Simulation summary

| compound | case | functional | remark | binding energy of 2 H atoms relative to separate interstitials 3.5 Å into amorphous SiO₂ (positive if bound), Fermi level at the amorphous La₂O₃ valence-band edge [eV] |
|---|---|---|---|---|
| missing O atom with 2 H atoms added, near the boundary of amorphous La₂O₃ on amorphous SiO₂ | 6.0 Å into the amorphous SiO2 from interface 1 | r2SCAN meta-GGA | one site in one model; the passivant doesn't stay bonded at the defect; includes a wider rearrangement of the stack; an unsure charge correction; not checked against measurements | -1.94 |